formula & functional & energy from the start [eV] \\
\hline
Si: silicon with 1 O and 2 H added, and 1 Si removed, structure 83e84c & PBEsol & 0.50 \\